{"formula": "a-InGaZnO4 obtained at a quenching rate of 270 K ps⁻¹", "case": "metal with a share of the trapped electrons at an O vacancy holding one H (charge -1; with two electrons trapped on metals)", "xc": "HSE06 ΔSCF on r2SCAN geometries", "remark": "not checked against measurements; a learned potential made the glass; without the cell's charged background, about 0.2 eV higher per unit of positive charge; most sites may ionize in a larger cell; some sites include a lasting rearrangement of the glass; most sites are probably less stable than at charge +1", "Ga 2p BE shift vs. the defect-free film's Ga mean (average of 4 Ga sites) [eV]": -0.82, "Ga 2p BE shift vs. the defect-free film's Ga mean (lowest of 4 Ga sites) [eV]": -1.07, "Ga 2p chemical shift with respect to the average Ga 2p binding energy in the defect-free film, highest of 4 sites where that atom is gallium [eV]": -0.67}
{"formula": "H2S adsorbed on α-cristobalite SiO2(101) with 4.9 OCH3 per nm²", "case": "coverage 0.61 per nm², intact", "xc": "r2SCAN+rVV10", "remark": "distant slab atoms move, so it may depend on the cell's size", "deformation energy of the surface [eV]": 0.06, "deformation energy of the adsorbate [eV]": 0.00, "adsorbate-slab interaction energy, excluding deformation energies [eV]": -0.37, "Ec^nl contribution to E_ads [eV]": -0.16, "zero-point energy change upon adsorption (ΔZPE) [eV]": 0.04, "maximum adsorbate vibrational wavenumber (harmonic approximation) [1/cm]": 2678}